Calculated properties

compound & case & theory & remark & C_Q(¹⁷O) [MHz] \\
\hline
amorphous InGaZnO4 (a-InGaZnO4) & O atom (bonded to 1 In, 1 Ga and 2 Zn; to 1 In, 2 Ga and 1 Zn without the defect; 3.53 Å from the defect) at interstitial H (charge -1; as a hydroxyl; nearest metals Zn at 2.4 Å, Ga at 2.5 Å, Ga at 2.5 Å, In at 2.7 Å and Zn at 3.2 Å) & HSE06 on r²SCAN geometries & such values missed their lab check; a learned potential made the glass; metals trap two of the electrons, and in HSE06 such forms are almost never as stable as charge +1; includes a lasting rearrangement of the glass & 4.25 \\